## molecular O<sub>2</sub> interstitial defect in low-density a-InGaZnO<sub>4</sub> (5.24 g/cc), at the edge of a void, where it stays an S = 1 O<sub>2</sub> molecule at net charge 0, neither O attached to a metal atom
HSE06 results
remark: a learned potential made the glass; not checked against measurements, and a related check on crystals missed; one site in one model
U_eff: -0.10 eV